- MgSnP2O8 [C2/m]: MGGAC (remark: doubtful) reciprocal of the direction-averaged inverse hole effective mass 2.087 m_0
- CsRbLiSb [P21/m]: DFT-PBEsol (remark: doubtful) reciprocal of the direction-averaged inverse hole effective mass 1.633 m_0
- Sr6Bi3I2Br [C2/m]: DFT-r2SCAN reciprocal of the direction-averaged inverse hole effective mass 0.444 m_0, max. Γ phonon freq. (computed cell) 133.8 cm-1, mixing energy relative to Sr2BiI and Sr2BiBr in the R-3m structure 4.259 meV per atom
- Ca4BiTe2I [I4/mmm]: DFT (LDA) reciprocal of the direction-averaged inverse hole effective mass 0.332 m_0, Hill shear modulus 25.36 GPa, VRH Young's modulus 62.54 GPa, elastic stiffness constant C11 96.72 GPa, elastic stiffness constant C12 12.98 GPa
- LiYPdSn [F-43m]: DFT-PBEsol reciprocal of the direction-averaged inverse hole effective mass 0.259 m_0, Hill shear modulus 52.43 GPa, VRH Young's modulus 132.3 GPa, elastic stiffness constant C11 138.6 GPa, elastic stiffness constant C12 69.47 GPa
- Mg2TaN3 [C2/c]: optB86b-vdW reciprocal of the direction-averaged inverse hole effective mass 0.604 m_0
- ordered Sc0.5In0.5N [I41/amd]: DFT-PBEsol reciprocal of the direction-averaged inverse hole effective mass 0.561 m_0, Hill shear modulus 114.4 GPa, VRH Young's modulus 286.9 GPa, elastic stiffness constant C11 309.9 GPa, elastic stiffness constant C12 125.2 GPa
- ZnIn4As4S [R3m]: DFT-r2SCAN (remark: doubtful: the gap is so narrow that the bands may be inverted) reciprocal of the direction-averaged inverse hole effective mass 0.061 m_0